First-principles data

formula & space group & case & functional & remark & result \\
\hline
CuGaSi$_2$O$_6$ & R3, rhombohedral & neutral copper antisite on the gallium site, 40-atom cell, μ$_i$ = μ$_i$(pure element) & HSE & doubtful: it includes the strain energy of another functional's geometry & formation enthalpy 2.56 eV \\
K$_2$Mg$_3$SiP$_4$ & C2, monoclinic & copper-on-magnesium substitution (site 1 of 3), 1 in every 9 substituted & r²SCAN & - & calculated widest band gap in the vicinity of the Fermi level 1.388 eV; calculated E$_{gap}$ (HOMO-LUMO) 0.000 eV \\